Relaxed structures from a DFT study of Se on Si's site at the perfect 60° dislocation in Si (Fd-3m)

They can include metastable forms and reference structures, such as a clean host or a free molecule. Learned potentials proposed many of the starting structures, and made any amorphous part.

The defect in the dipole's cell (SeSi575, charge +2), relaxed in r2SCAN:
576
Lattice="18.2425 -18.9558 -1.0481 21.6862 18.9558 0.6063 0 0 15.3992" pbc="T T T"
Si 23.864 -0.395 -0.205
Si 26.006 0.49 -0.179
Si 17.624 -2.76 -0.066
Si 19.822 -16.199 0.017
Si 22.107 -15.399 0.026
Si 20.052 -6.718 0.049
Si 22.265 -5.919 0.047
Si 15.472 -3.597 0.003
Si 22.107 -3.553 -0.04
Si 24.319 -2.732 -0.019
Si 15.47 -15.432 0.068
Si 15.635 -13.082 0.141
Si 22.275 -13.03 0.075
Si 17.841 -12.251 0.092
Si 24.549 -12.264 0.112
Si 17.892 -9.89 0.109
Si 24.598 -9.868 0.108
Si 20.103 -9.083 0.082
Si 13.499 -6.835 0.146
Si 26.85 -6.635 0.117
Si 15.642 -5.95 0.085
Si 29.111 -3.281 0.142
Si 11.298 -3.175 0.141
Si 13.54 -9.153 0.178
Si 26.853 -9.064 0.164
Si 29.103 -5.741 0.181
Si 11.342 -9.887 0.347
Si 10.891 -0.927 0.33
Si 31.566 -2.622 0.388
Si 9.13 -6.143 0.481
Si 38.804 -0.426 0.53
Si 34.559 0.39 0.549
Si 6.914 -6.788 0.605
Si 9.145 -3.858 0.595
Si 32.305 -0.325 0.572
Si 34.938 2.729 0.741
Si 4.996 -2.743 0.759
Si 30.788 3.873 0.94
Si 33.026 6.764 0.888
Si 5.436 -0.407 0.973
Si 7.709 0.315 1.04
Si 1.149 0.412 0.982
Si 29.349 0.729 1.028
Si 30.806 6.149 1.027
Si 8.398 2.624 1.135
Si 28.601 9.862 1.137
Si 28.714 2.963 1.24
Si 10.839 3.295 1.339
Si 10.839 5.749 1.294
Si 26.464 6.768 1.291
Si 13.086 9.066 1.313
Si 26.412 9.098 1.284
Si 24.305 13.065 1.347
Si 17.673 5.914 1.427
Si 24.301 5.934 1.381
Si 13.092 6.639 1.356
Si 19.886 6.708 1.422
Si 19.835 9.073 1.397
Si 15.343 9.863 1.375
Si 22.047 9.876 1.37
Si 22.098 12.237 1.397
Si 15.392 12.257 1.381
Si 17.666 13.02 1.418
Si 24.465 15.418 1.426
Si 15.618 2.728 1.49
Si 22.31 2.745 1.523
Si 17.828 3.547 1.506
Si 24.461 3.584 1.466
Si 17.837 15.388 1.476
Si 20.122 16.187 1.483
Si 13.972 -0.453 1.671
Si 20.55 -0.411 1.71
Si 27.336 -0.271 1.691
Si 16.112 0.391 1.657
Si 22.734 0.404 1.706
Si 18.755 -3.564 1.875
Si 25.553 -3.493 1.936
Si 14.374 -2.803 1.92
Si 20.943 -2.758 1.863
Si 16.514 -16.238 1.978
Si 18.751 -15.401 1.951
Si 18.929 -13.039 2.008
Si 21.168 -12.236 2
Si 21.222 -9.867 2.008
Si 16.8 -9.096 2.039
Si 23.46 -9.076 2.022
Si 16.74 -6.741 2.011
Si 23.425 -6.695 1.983
Si 18.926 -5.925 1.965
Si 25.661 -5.878 2.019
Si 12.361 -3.907 2.048
Si 27.796 -2.607 1.996
Si 14.583 -12.26 2.075
Si 14.616 -9.923 2.1
Si 27.975 -9.914 2.109
Si 30.232 -6.612 2.136
Si 12.436 -6.189 2.122
Si 10.237 -9.167 2.307
Si 32.524 -5.885 2.259
Si 32.653 -3.503 2.311
Si 10.231 -6.867 2.369
Si 34.997 -2.766 2.365
Si 31.267 0.685 2.416
Si 35.527 -0.439 2.481
Si 37.785 0.376 2.479
Si 5.867 -5.965 2.55
Si 8.128 -2.949 2.551
Si 5.942 -3.638 2.656
Si 33.973 3.619 2.69
Si 10.844 -0.894 2.775
Si 31.778 2.942 2.786
Si 34.066 5.946 2.787
Si 2.194 -0.395 2.908
Si 4.479 0.408 2.941
Si 8.566 -0.665 2.961
Si 4.953 2.746 3
Si 29.715 6.835 2.988
Si 29.695 9.134 3.043
Si 7.298 3.47 3.062
Si 7.42 5.862 3.094
Si 27.576 5.972 3.19
Si 9.708 6.606 3.196
Si 11.963 9.909 3.219
Si 25.319 9.913 3.201
Si 12.144 2.629 3.318
Si 27.691 3.625 3.265
Si 14.281 5.881 3.302
Si 21.007 5.915 3.35
Si 16.516 6.693 3.339
Si 23.194 6.725 3.304
Si 16.479 9.073 3.308
Si 23.138 9.08 3.286
Si 18.718 9.859 3.321
Si 18.774 12.228 3.34
Si 25.351 12.245 3.252
Si 21.014 13.029 3.331
Si 18.99 2.748 3.45
Si 25.573 2.778 3.394
Si 14.391 3.498 3.377
Si 21.177 3.555 3.428
Si 21.195 15.39 3.399
Si 23.437 16.223 3.374
Si 12.687 0.31 3.499
Si 17.223 -0.42 3.62
Si 23.969 -0.391 3.641
Si 19.392 0.401 3.606
Si 26.158 0.476 3.623
Si 15.484 -3.599 3.847
Si 22.113 -3.551 3.808
Si 17.634 -2.764 3.789
Si 24.332 -2.74 3.827
Si 19.819 -16.197 3.869
Si 15.472 -15.434 3.916
Si 22.101 -15.393 3.875
Si 22.272 -13.026 3.924
Si 17.844 -12.252 3.942
Si 20.105 -9.083 3.931
Si 20.054 -6.716 3.895
Si 15.643 -5.955 3.94
Si 22.268 -5.919 3.894
Si 11.219 -2.994 3.853
Si 15.635 -13.078 3.983
Si 24.545 -12.263 3.96
Si 17.893 -9.89 3.958
Si 24.595 -9.869 3.957
Si 26.851 -9.07 4.015
Si 26.844 -6.646 3.968
Si 29.096 -5.759 4.033
Si 29.091 -3.31 3.983
Si 13.546 -9.183 4.056
Si 13.514 -6.872 4.051
Si 11.34 -9.906 4.203
Si 31.522 -2.65 4.219
Si 9.139 -6.096 4.319
Si 32.128 -0.329 4.319
Si 6.923 -6.755 4.449
Si 9.137 -3.799 4.419
Si 38.818 -0.433 4.392
Si 34.445 0.399 4.378
Si 5.019 -2.745 4.626
Si 34.936 2.731 4.584
Si 33.019 6.742 4.743
Si 1.14 0.415 4.83
Si 30.812 3.783 4.778
Si 5.534 -0.419 4.865
Si 30.805 6.079 4.871
Si 7.878 0.294 4.978
Si 8.43 2.631 4.996
Si 28.599 9.894 4.984
Si 10.845 5.754 5.149
Si 26.443 6.817 5.076
Si 26.403 9.137 5.1
Si 10.854 3.303 5.198
Si 24.301 5.934 5.219
Si 13.095 6.642 5.208
Si 13.087 9.067 5.165
Si 19.833 9.074 5.246
Si 15.345 9.859 5.229
Si 22.047 9.878 5.217
Si 15.396 12.249 5.237
Si 22.098 12.241 5.248
Si 24.309 13.064 5.196
Si 15.603 2.728 5.333
Si 28.726 2.944 5.269
Si 24.457 3.579 5.301
Si 17.667 5.911 5.276
Si 19.882 6.708 5.268
Si 17.669 13.013 5.27
Si 17.843 15.379 5.331
Si 24.477 15.42 5.284
Si 20.124 16.183 5.335
Si 22.305 2.748 5.36
Si 17.82 3.542 5.351
Si 13.837 -0.499 5.49
Si 20.563 -0.411 5.534
Si 16.005 0.379 5.485
Si 22.737 0.406 5.51
Si 18.759 -3.568 5.727
Si 20.945 -2.76 5.709
Si 27.262 -0.323 5.652
Si 16.511 -16.236 5.829
Si 18.751 -15.404 5.806
Si 23.419 -6.702 5.835
Si 18.933 -5.928 5.815
Si 12.288 -3.738 5.809
Si 25.544 -3.507 5.788
Si 14.376 -2.807 5.757
Si 18.928 -13.042 5.861
Si 14.596 -12.276 5.93
Si 21.167 -12.24 5.853
Si 21.219 -9.87 5.859
Si 16.804 -9.096 5.89
Si 23.458 -9.083 5.874
Si 16.748 -6.74 5.862
Si 12.388 -6.062 5.937
Si 25.654 -5.889 5.872
Si 27.793 -2.64 5.856
Si 14.632 -9.95 5.96
Si 27.975 -9.912 5.961
Si 30.231 -6.611 5.989
Si 10.241 -9.145 6.147
Si 32.522 -5.877 6.105
Si 10.222 -6.843 6.209
Si 32.646 -3.49 6.151
Si 34.992 -2.762 6.208
Si 35.486 -0.428 6.298
Si 37.763 0.38 6.315
Si 31.384 0.645 6.298
Si 5.883 -5.955 6.407
Si 8.191 -2.947 6.425
Si 29.101 0.871 6.415
Si 5.987 -3.626 6.52
Si 34.002 3.622 6.547
Si 31.816 2.934 6.65
Si 34.076 5.948 6.64
Si 2.167 -0.395 6.748
Si 4.436 0.418 6.756
Si 4.948 2.751 6.843
Si 29.709 6.849 6.813
Si 8.771 -0.721 6.918
Si 7.296 3.484 6.903
Si 7.417 5.871 6.94
Si 29.701 9.148 6.877
Si 27.503 6.163 7.021
Si 9.707 6.61 7.046
Si 25.323 9.914 7.046
Si 27.575 3.878 7.056
Si 23.193 6.729 7.143
Si 23.14 9.084 7.132
Si 11.963 9.911 7.072
Si 25.364 12.249 7.099
Si 12.148 2.599 7.178
Si 25.558 2.785 7.231
Si 14.389 3.488 7.231
Si 14.279 5.874 7.155
Si 21.007 5.916 7.194
Si 16.515 6.689 7.192
Si 16.478 9.07 7.163
Si 18.717 9.857 7.174
Si 18.771 12.226 7.195
Si 21.01 13.026 7.183
Si 23.424 16.22 7.221
Si 18.984 2.748 7.292
Si 21.169 3.555 7.267
Si 21.186 15.388 7.253
Si 17.208 -0.418 7.428
Si 12.753 0.285 7.422
Si 19.384 0.399 7.421
Si 23.819 -0.403 7.487
Si 25.962 0.437 7.472
Si 17.623 -2.76 7.63
Si 19.817 -16.203 7.725
Si 22.103 -15.402 7.73
Si 20.049 -6.721 7.749
Si 22.261 -5.925 7.746
Si 15.471 -3.597 7.701
Si 22.103 -3.559 7.658
Si 24.313 -2.739 7.673
Si 15.477 -15.438 7.777
Si 15.636 -13.086 7.844
Si 22.273 -13.032 7.777
Si 17.842 -12.253 7.794
Si 24.547 -12.268 7.814
Si 17.891 -9.892 7.81
Si 24.594 -9.873 7.809
Si 20.102 -9.086 7.783
Si 13.499 -6.833 7.846
Si 26.844 -6.644 7.821
Si 15.642 -5.95 7.784
Si 29.097 -3.301 7.842
Si 11.3 -3.173 7.841
Si 13.542 -9.152 7.877
Si 26.85 -9.07 7.867
Si 29.097 -5.754 7.889
Si 11.342 -9.882 8.046
Si 10.894 -0.925 8.029
Si 31.541 -2.636 8.073
Si 9.131 -6.138 8.181
Si 32.227 -0.332 8.225
Si 6.916 -6.782 8.305
Si 9.147 -3.854 8.294
Si 38.782 -0.424 8.251
Si 34.499 0.389 8.255
Si 34.945 2.724 8.444
Si 4.997 -2.743 8.46
Si 30.8 3.844 8.596
Si 33.026 6.769 8.584
Si 5.439 -0.408 8.674
Si 7.712 0.315 8.74
Si 1.137 0.409 8.694
Si 30.81 6.128 8.703
Si 8.399 2.624 8.835
Si 28.597 9.869 8.835
Si 29.052 0.91 8.87
Si 28.636 3.163 8.961
Si 10.841 3.295 9.04
Si 10.84 5.749 8.995
Si 26.408 6.86 8.963
Si 13.086 9.066 9.017
Si 26.385 9.166 8.974
Si 24.308 13.058 9.043
Si 24.433 3.585 9.133
Si 17.674 5.913 9.126
Si 24.281 5.94 9.07
Si 13.093 6.64 9.058
Si 19.887 6.707 9.118
Si 19.837 9.072 9.096
Si 15.343 9.865 9.08
Si 22.049 9.876 9.066
Si 22.099 12.236 9.095
Si 15.389 12.261 9.09
Si 17.664 13.022 9.123
Si 24.467 15.413 9.124
Si 15.618 2.728 9.187
Si 22.281 2.751 9.208
Si 17.828 3.547 9.202
Si 17.83 15.391 9.186
Si 20.116 16.187 9.189
Si 13.976 -0.452 9.369
Si 20.496 -0.418 9.393
Si 27.169 -0.294 9.429
Si 16.117 0.391 9.353
Si 22.659 0.406 9.371
Si 18.747 -3.57 9.573
Si 25.539 -3.493 9.634
Si 14.376 -2.802 9.62
Si 20.932 -2.761 9.557
Si 16.501 -16.242 9.692
Si 18.743 -15.404 9.658
Si 18.924 -13.042 9.712
Si 21.164 -12.239 9.702
Si 21.219 -9.87 9.709
Si 16.794 -9.101 9.739
Si 23.457 -9.079 9.723
Si 16.735 -6.746 9.711
Si 23.419 -6.698 9.683
Si 18.921 -5.931 9.665
Si 25.654 -5.879 9.72
Si 12.362 -3.906 9.747
Si 27.781 -2.602 9.696
Si 14.573 -12.268 9.774
Si 14.61 -9.93 9.8
Si 27.975 -9.915 9.811
Si 30.228 -6.609 9.843
Si 12.438 -6.188 9.822
Si 10.238 -9.161 10.006
Si 32.515 -5.867 9.964
Si 32.628 -3.476 10.02
Si 10.232 -6.862 10.069
Si 34.975 -2.758 10.07
Si 31.157 0.673 10.063
Si 35.441 -0.422 10.21
Si 37.731 0.378 10.192
Si 5.868 -5.964 10.252
Si 8.131 -2.947 10.252
Si 5.945 -3.638 10.357
Si 33.951 3.602 10.382
Si 10.848 -0.893 10.475
Si 31.748 2.915 10.461
Si 34.053 5.933 10.481
Si 2.198 -0.401 10.608
Si 4.482 0.407 10.642
Si 8.571 -0.664 10.661
Si 4.955 2.745 10.701
Si 29.712 6.83 10.669
Si 29.699 9.132 10.735
Si 7.3 3.47 10.762
Si 7.421 5.861 10.795
Si 27.551 3.846 10.887
Si 27.507 6.141 10.872
Si 9.709 6.605 10.897
Si 11.962 9.911 10.923
Si 25.312 9.926 10.918
Si 12.147 2.628 11.019
Si 14.284 5.88 11.002
Si 16.52 6.692 11.04
Si 23.187 6.729 11.001
Si 16.482 9.072 11.011
Si 23.135 9.083 10.987
Si 18.722 9.857 11.022
Si 18.776 12.226 11.041
Si 25.349 12.254 10.961
Si 21.017 13.026 11.031
Si 18.984 2.747 11.15
Si 25.517 2.804 11.074
Si 14.395 3.497 11.078
Si 21.168 3.557 11.127
Si 21.002 5.917 11.051
Si 21.197 15.387 11.099
Si 23.44 16.216 11.075
Si 12.693 0.311 11.199
Si 17.217 -0.422 11.324
Si 23.809 -0.402 11.316
Si 19.383 0.4 11.311
Si 25.944 0.469 11.284
Si 15.482 -3.602 11.548
Si 22.097 -3.558 11.507
Si 17.632 -2.766 11.489
Si 24.307 -2.732 11.519
Si 19.821 -16.198 11.569
Si 15.439 -15.44 11.622
Si 22.102 -15.393 11.575
Si 22.273 -13.026 11.624
Si 17.832 -12.258 11.643
Si 20.099 -9.088 11.632
Si 20.047 -6.722 11.596
Si 15.64 -5.958 11.64
Si 22.26 -5.924 11.594
Si 11.221 -2.993 11.554
Si 15.619 -13.086 11.686
Si 24.546 -12.262 11.66
Si 17.886 -9.896 11.659
Si 24.594 -9.868 11.657
Si 26.849 -9.068 11.715
Si 26.841 -6.642 11.668
Si 29.087 -5.749 11.737
Si 29.08 -3.294 11.683
Si 13.541 -9.188 11.756
Si 13.511 -6.877 11.751
Si 11.335 -9.913 11.901
Si 31.494 -2.606 11.932
Si 9.139 -6.095 12.019
Si 6.925 -6.758 12.148
Si 9.139 -3.798 12.12
Si 38.812 -0.432 12.081
Si 34.325 0.408 12.122
Si 31.927 -0.248 12.153
Si 5.021 -2.745 12.326
Si 34.891 2.72 12.293
Si 33.012 6.734 12.438
Si 1.137 0.415 12.523
Si 30.807 3.776 12.459
Si 5.54 -0.42 12.564
Si 30.796 6.077 12.562
Si 7.882 0.294 12.678
Se 28.957 0.852 12.665
Si 8.434 2.63 12.696
Si 28.602 9.89 12.682
Si 28.629 3.143 12.783
Si 10.847 5.753 12.849
Si 26.428 6.844 12.823
Si 26.398 9.158 12.828
Si 10.857 3.303 12.898
Si 24.29 5.948 12.924
Si 13.097 6.641 12.908
Si 13.089 9.066 12.865
Si 19.836 9.071 12.949
Si 15.345 9.864 12.927
Si 22.049 9.876 12.922
Si 22.101 12.237 12.949
Si 15.393 12.257 12.935
Si 24.312 13.06 12.909
Si 15.607 2.727 13.037
Si 24.436 3.596 13
Si 17.67 5.909 12.979
Si 19.885 6.705 12.975
Si 17.668 13.015 12.968
Si 17.839 15.381 13.026
Si 24.481 15.416 12.989
Si 20.122 16.182 13.031
Si 22.291 2.752 13.065
Si 17.824 3.54 13.057
Si 13.84 -0.5 13.195
Si 16.008 0.378 13.193
Si 22.708 0.41 13.237
Si 20.543 -0.413 13.254
Si 27.04 -0.295 13.277
Si 18.754 -3.572 13.429
Si 20.94 -2.76 13.413
Si 16.505 -16.235 13.523
Si 18.747 -15.403 13.5
Si 23.424 -6.689 13.534
Si 18.927 -5.933 13.516
Si 12.288 -3.741 13.51
Si 25.542 -3.474 13.486
Si 14.376 -2.808 13.458
Si 18.927 -13.04 13.558
Si 14.565 -12.301 13.631
Si 21.167 -12.237 13.551
Si 21.221 -9.865 13.558
Si 16.792 -9.107 13.59
Si 23.461 -9.074 13.573
Si 16.742 -6.748 13.562
Si 12.387 -6.065 13.638
Si 25.661 -5.867 13.57
Si 27.795 -2.579 13.55
Si 14.617 -9.968 13.66
Si 27.976 -9.91 13.659
Si 30.232 -6.606 13.685
Si 10.239 -9.152 13.847
Si 32.521 -5.864 13.802
Si 32.642 -3.472 13.847
Si 10.221 -6.849 13.908
Si 34.991 -2.757 13.903
Si 35.485 -0.424 13.977
Si 37.764 0.38 14.001
Si 5.885 -5.959 14.107
Si 8.19 -2.948 14.125
Si 5.987 -3.629 14.22
Si 31.001 0.651 14.305
Si 33.912 3.566 14.251
Si 34.038 5.905 14.341
Si 2.173 -0.394 14.437
Si 4.44 0.419 14.45
Si 31.687 2.905 14.397
Si 4.952 2.751 14.541
Si 29.716 6.838 14.516
Si 8.769 -0.722 14.619
Si 7.298 3.485 14.601
Si 7.419 5.872 14.639
Si 29.699 9.139 14.575
Si 27.535 6.082 14.716
Si 9.708 6.612 14.744
Si 27.609 3.772 14.781
Si 23.142 9.083 14.84
Si 11.964 9.914 14.769
Si 25.329 9.904 14.779
Si 25.366 12.243 14.816
Si 12.149 2.597 14.878
Si 25.539 2.806 14.932
Si 14.39 3.487 14.933
Si 14.28 5.873 14.855
Si 21.011 5.914 14.904
Si 16.515 6.688 14.891
Si 23.197 6.728 14.859
Si 16.479 9.068 14.859
Si 18.717 9.856 14.873
Si 18.772 12.225 14.891
Si 21.011 13.025 14.881
Si 21.188 15.386 14.947
Si 23.424 16.223 14.918
Si 18.991 2.747 15.002
Si 21.179 3.553 14.984
Si 17.215 -0.417 15.141
Si 12.751 0.284 15.123
Si 19.392 0.399 15.147
